Calculated properties

When beta-AgLi (Pm-3m) (r²SCAN geometry) is calculated with LAK, the Sharvin conductance per unit area through the (001) plane is 0.787 ×10¹⁵ S/m², the Sharvin conductance per unit area through the (110) plane is 0.759 ×10¹⁵ S/m² and the Sharvin conductance per unit area through the (111) plane is 0.821 ×10¹⁵ S/m².

When the NH2⁺ + InCl + 2e⁻ fragmentation channel of gas-phase InCl(NH2) under electron impact is calculated with PBE0-D3(BJ)//ωB97X-D3(BJ) (remark: not checked against measurements), the thermodynamic energy threshold E_thr at 0 K is 12.02 eV.

We ran transition-state theory on ωB97M-V//r2SCAN+rVV10 with a CCSD(T) cluster correction on the reaction O-H* + SiH3(NSi2H6) → O-SiH3* + disilazane (first ligand exchange) on α-cristobalite SiO2(101) with 4.9 single Si-OH groups per nm² (lateral cell area of 1.63 nm²) (remark: r2SCAN+rVV10 missed its lab check on barriers) and found that its common logarithm of the barrier-crossing frequency per free site, in s⁻¹, from the gas at 1 Torr and 100 °C is -5.5, its common logarithm of the barrier-crossing frequency per free site, in s⁻¹, from the gas at 1 Torr and 200 °C is -4.4, its common logarithm of the barrier-crossing frequency per free site, in s⁻¹, from the gas at 1 Torr and 300 °C is -3.7, its common logarithm of the barrier-crossing frequency per free site, in s⁻¹, from the gas at 1 Torr and 400 °C is -3.1, its log10 of the rate constant in s⁻¹ from the adsorbed state at 100 °C is -0.2 and its log10 of the rate constant in s⁻¹ from the adsorbed state at 200 °C is 2.2.

When GaAs (F-43m) (under a constant hydrostatic pressure of 8 GPa, in tension along [111], other stresses relaxed, stress and strain counted from the hydrostatic state) is calculated with DFT-r2SCAN, the minimum phonon frequency over q-points commensurate with a small supercell at a tensile strain of 17.5% (excluding acoustic modes at Γ, imaginary given as negative) is 2.00 THz.

When W on a lattice site in hexagonal ruthenium metal (P63/mmc) is calculated with RPBE on r2SCAN geometries (remark: not checked against measurements), the impurity formation energy of W with μ_W = E_bulk(W) is -0.27 eV.

We ran HSE06-D3(BJ)//r2SCAN+rVV10 on the reaction Mo(CO)6 → MoC6O6(NH2)* (in which the surface's Si-N bond parts, with what it took from the surface in brackets) at a full inhibitor layer of HCOOH (bound by HCOOH + NH2* → CHO2* + NH3; 4.3 per nm²), less one molecule per cell, on amorphous Si3N4, surface groups: 4.3 NH2/nm² + 4.3 NH/nm² (slab cell with a surface area of 1.16 nm²) (remark: not checked against measurements; an unconfirmed saddle; its edge-sharing tetrahedra may be unusually reactive; one patch of a glass that a learned potential made; the slab has a lower form) and found that its transition-state energy relative to the separated reactants is 0.56 eV, its ΔE‡ (from the adsorbed state) is 1.25 eV and its inhibitor-induced shift in transition-state energy (inhibited minus uninhibited surface, each at its best site) is -0.32 eV.

When the Σ57 (558)[1-10] symmetric tilt grain boundary in bcc Nb is calculated with DFT-r2SCAN, the shortest Nb–Nb interatomic distance is 2.51 angstrom.

We ran LAK on Al_Hf in a stack of (010)-oriented m-HfO2 between (110)-oriented W electrodes (within the monoclinic HfO2 layer, d = 10.5 Å from the electrode's outermost plane, interface 1, 7 O neighbours, 9.4×10¹³ cm^-2) (remark: one site in one model) and found that its charge state of the defect when the electrode sets the Fermi level is -1 e, its number of electrons transferred from the defect to the electrode (Bader) is -0.26 and its qB(Al), the net Bader charge is 2.60 e.